Simulation summary

linear response in PBEsol predicts that Si3U (Pm-3m) has a total EPC strength of 0.16.